1. Ge<sub>2</sub>Si (space group Imm2), at a pressure of 8 GPa: Tersoff (force field) lowest optical phonon frequency at Γ (imaginary shown as negative) 142.0 cm-1
2. In<sub>3</sub>GaTe<sub>2</sub>Se<sub>2</sub>, freestanding sheet, +2% in-plane uniaxial strain perpendicular to the shortest lattice vector: GGA-PBEsol theoretical band-gap energy 1.22 eV
3. SnSeTe, freestanding sheet, in-plane strain: +3.6%, biaxial: DFT-LDA lowest optical phonon frequency at Γ (imaginary shown as negative) 82.80 cm-1
4. InOBr (space group Pmmn), +4.5% strain applied along the [010] axis: PBE+D3(BJ) (remark: without LO-TO splitting) highest phonon wavenumber at q = 0 (without LO–TO splitting) 527 cm-1
5. Co<sub>2</sub>Ni<sub>2</sub>SiGe<sub>3</sub> (space group Pm), +1.6% biaxial strain parallel to (001): GGA-PBEsol distance from cobalt to the furthest atom in its first coordination sphere 2.811 Å, lattice strain Δd/d<sub>0</sub> of the (001) planes -1.632 %
6. Sr<sub>2</sub>MgWO<sub>6</sub> (space group P4/mcc): GGA-PBEsol (remark: doubtful) effective mass of electrons 1.37 m0
7. KNa<sub>3</sub>NiO<sub>3</sub> (space group Cc): r²SCAN magnetization M 0.25 μB per atom
8. ZrNbSi<sub>2</sub> (space group Pmc2<sub>1</sub>): GGA-PBE D(E) averaged from about 0.2 eV below to about 0.2 eV above E<sub>F</sub> 0.480 states/eV per atom
9. Hf<sub>3</sub>TiC<sub>2</sub>N<sub>2</sub> (space group P4mm): PW91 D(E) averaged from about 0.2 eV below to about 0.2 eV above E<sub>F</sub> 0.247 states/eV per atom
10. GaScInN<sub>3</sub> (space group P3m1): DFT-LDA m<sub>h</sub>* (harmonic average over directions) 0.647 m0
11. CuAu-ordered In<sub>0.5</sub>Ga<sub>0.5</sub>Sb (space group P-4m2): PET-MAD-S 1.6 (machine-learned potential) Voigt–Reuss–Hill shear modulus 23.99 GPa, aggregate Young's modulus Y (VRH) 60.94 GPa, single-crystal elastic constant C11 80.00 GPa, single-crystal elastic constant C12 18.19 GPa, single-crystal elastic constant C13 33.83 GPa, single-crystal elastic constant C33 65.85 GPa
12. ordered Ba<sub>0.5</sub>Sr<sub>0.5</sub>O<sub>2</sub> (space group I422): r²SCAN volume per atom 15.1 Å³/atom
13. MoW (space group Cmmm): GGA-PBE lowest optical phonon frequency at Γ (imaginary shown as negative) 138.6 cm-1
14. YTaO<sub>4</sub> (space group P2<sub>1</sub>), (001) biaxial strain, ε<sub>∥</sub> = +2.4%, ε<sub>⊥</sub> = 0: PET-OMat-S+D3(BJ) (machine-learned potential) E(ε) − E(0) 18.70 meV atom⁻¹, mean in-plane normal stress in the tension-positive convention 9.771 GPa
15. MoSe<sub>2</sub>, freestanding sheet: revPBE+SOC formation energy -0.64 eV per atom
16. PbZnSe<sub>2</sub> (space group P3m1): DFT-LDA theoretical band-gap energy 0.00 eV